First-principles data

[Boltzmann transport at a constant relaxation time (r2SCAN's bands fitted to HSE06's, with spin-orbit coupling)] Hf2SnN4 (No. 227), temperature: 300, bands: hse06, doping: 19: CRTA Seebeck coefficient α at nh = 10¹⁹ cm⁻³ and T = 300 K = 338 μV/K, m*_cond (10¹⁹ holes/cm³, 300 K) = 0.91 mₑ, Fermi surface complexity factor at a hole concentration of 10¹⁹ cm⁻³ and 300 K = 1.9, (S²σ)_max for hole doping (CRTA, τ = 10 fs, T = 300 K) = 10.6 μW/(cm K²), (S²σ)_max for hole doping along the highest-PF axis (CRTA, τ = 10 fs, T = 300 K) = 10.6 μW/(cm K²), thermoelectric power factor (PF) anisotropy ratio, best/worst axis, with hole doping optimised for the best axis (T = 300 K) = 1.0
[Boltzmann transport at a constant relaxation time (r2SCAN's bands fitted to HSE06's, with spin-orbit coupling)] Bi2MgI2 (R-3m), temperature: 300, bands: hse06, doping: 19: CRTA Seebeck coefficient α at nh = 10¹⁹ cm⁻³ and T = 300 K = 245 μV/K, m*_cond (10¹⁹ holes/cm³, 300 K) = 0.37 mₑ, Fermi surface complexity factor at a hole concentration of 10¹⁹ cm⁻³ and 300 K = 2.3, (S²σ)_max for hole doping (CRTA, τ = 10 fs, T = 300 K) = 5.4 μW/(cm K²), (S²σ)_max for hole doping along the highest-PF axis (CRTA, τ = 10 fs, T = 300 K) = 7.3 μW/(cm K²), thermoelectric power factor (PF) anisotropy ratio, best/worst axis, with hole doping optimised for the best axis (T = 300 K) = 4.3